Nb₂O₅ (space group Cmmm) (+2% uniaxial strain along [001], other dimensions held) was studied in GGA-PBEsol (remark: doubtful), where its conduction-band effective mass equals 0.38 m_e. When Nb2O5 (α) is measured, the electron mass is 4 m_e (oxygen-deficient, n-type, Seebeck effect).
Rh2O3 (space group R-3c) (+0.5% biaxial strain in the (10-10) plane) was studied in revTPSS (remark: doubtful), where its conduction-band effective mass equals 2.59 m_e.
Within GGA-PBEsol, Si (space group C2/m) (+2.4% uniaxial strain along [100]) (remark: doubtful: the gap is so narrow that the bands may be inverted) is found to have a conduction-band effective mass of 0.30 m_e. As measured, unstrained Si (phase not stated) has an electron mass of 0.19 m_e (light electrons (smaller of two masses)).
AlPb2NbO6 (space group Pmm2) (on the lattice of ScPb2NbO6) was studied in GGA-PBEsol (remark: doubtful), where its conduction-band effective mass equals 1.30 m_e.
Within GGA-PBE, Rb₂YTe₂F (space group Cmmm) (remark: doubtful) is found to have a conduction-band effective mass of 0.33 m_e.
Within r²SCAN, ordered Hf₀.₂₅Zr₀.₅Ti₀.₂₅O₂ (space group C222) is found to have a conduction-band effective mass of 0.94 m_e.
SrPbZr2O6 (space group P4/mmm) was studied in LDA (remark: doubtful), where its conduction-band effective mass equals 0.47 m_e.
MoO₂Br₂ (space group Cc) was studied in LDA (remark: doubtful), where its conduction-band effective mass equals 0.58 m_e.
Tl3ClBr2 (space group P-6m2) (+2.4% biaxial strain in the (0001) plane) was studied in rSCAN, where its conduction-band effective mass equals 0.30 m_e.
Within r²SCAN, ordered AlAs₀.₅Sb₀.₅ (space group P4̄m2) (-1% uniaxial strain along [100]) is found to have a conduction-band effective mass of 0.19 m_e.
zinc-blende CdS (space group F-43m) (+0.75% biaxial strain in the (110) plane) was studied in GGA-PBEsol, where its conduction-band effective mass equals 0.11 m_e. Experiment gives unstrained CdS (wurtzite, P63mc) an electron mass of 0.205 m_e (single crystal, exciton magneto-absorption).
Mg₃Zn₂CdS₃Se₃ (space group P31m) (-2.4% uniaxial strain along [0001]) was studied in PBEsol+U, where its conduction-band effective mass equals 0.16 m_e.